DFT results

IK2NaO (space group P4/mmm) by DFT-PBEsol → E_f -1.33 eV per atom
MoNb2Ta (space group Pmmm), on the lattice of Nb2WMo by DFT (r2SCAN) → lowest optical phonon frequency at Γ (imaginary shown as negative) 158.0 cm^-1
AlTa4W5 (space group P4/mmm), +1% biaxial strain in the (001) plane by DFT (r2SCAN) → density of states N(E) averaged over approximately EF ± 0.2 eV 0.661 states/eV per atom, E_strain 3.753 meV/atom, mean in-plane stress (negative in compression) 3.996 GPa
Hf2Mo (space group P-3m1) by hybrid DFT (HSE06) → atomic volume 19.6 Å³ per atom
C2CsGaS6 (space group R-3) by PET-OMat-S (machine-learned potential) → lowest optical phonon frequency at Γ (imaginary shown as negative) 28.07 cm^-1
Se3SnTeZr (space group P3m1) by LDA+SOC → density of states N(E) averaged over approximately EF ± 0.2 eV 0.221 states/eV per atom
InN4ScY2 (space group Cmmm) by DFT (r2SCAN) → unit cell dimension a 6.694 Å, lattice constant b 9.522 Å, unit-cell parameter c 3.370 Å, ρ 6.085 g/cm^3, mean NN distance 2.333 Å, minimum distance from Y to its nearest neighbors 2.377 Å
BCo (space group Pnma), -1.5% biaxial strain in the (010) plane by DFT (r2SCAN) → density of states N(E) averaged over approximately EF ± 0.2 eV 0.161 states/eV per atom, E_strain 5.745 meV/atom, mean in-plane stress (negative in compression) -8.430 GPa
BiGaO6W (space group P312) by DFT-PBEsol → C13 97.66 GPa, C33 165.6 GPa, C44 66.58 GPa, polycrystalline Poisson's ratio ν (Hill average) 0.313, polycrystalline longitudinal sound velocity 5.271 km s⁻¹, polycrystalline shear wave velocity 2.748 km s⁻¹
GaIn3S2Se2 (space group R3m) by r2SCAN+D3(BJ)-ATM (remark: doubtful) → ε∞ (isotropic average) 6.580, polarization-averaged long-wavelength refractive index 2.565
CCr2Sn (space group P63/mmc) by DFT-PBEsol → lowest optical phonon frequency at Γ (imaginary shown as negative) 74.47 cm^-1
Ba2CaCuSr (space group P4/mmm) by optB86b-vdW → density of states N(E) averaged over approximately EF ± 0.2 eV 0.949 states/eV per atom